{"compound": "third intermediate in the aqueous oxidation of the In-N bond of InCl2(H2O)-NH2 (a cluster model of InN) by Br2", "system": "3 further explicit waters, etchant at 1 mol/L, multistep oxidation; at this point: with the bond whole and a new group other than water on the metal after the oxidant has split", "method": "ωB97M-V/SMD//B3LYP-D4", "In-N Wiberg bond order (bond to the leaving group)": 0.27, "intrinsic atomic orbital charge on the central In [e]": 1.14, "intrinsic atomic orbital charge on the leaving N [e]": -0.69, "In-Br Wiberg bond order (new bond)": 0.65}